DFT results

Formula	Space group	Case	Method	Result
orthorhombic C2H4S2	Pna21, orthorhombic	sheared by +2.25% between the [010] and [100] axes	HSE06+D3	average nearest-neighbour interatomic distance 1.274 Å; shortest C–neighbor distance in the first coordination shell 1.088 Å; distance from C to its farthest first-shell neighbor 1.715 Å
hexagonal Ga3Sc5	P63/mcm, hexagonal	constrained to the Sc5Pb3 lattice	r2SCAN	average nearest-neighbour interatomic distance 2.940 Å; Ga-site bond length averaged over the 11 nearest neighbours 3.175 Å
Sr5Pt4	C2/m	on the lattice of Ca5Pt4	r2SCAN	average nearest-neighbour interatomic distance 2.828 Å; d_avg (Sr site to first-shell neighbours) 3.075 Å
orthorhombic Cu7Ni2	Immm, orthorhombic	constrained to the Ag2Cu7 lattice	PBEsol	average nearest-neighbour interatomic distance 2.555 Å; Ni-site bond length averaged over the 11 nearest neighbours 2.558 Å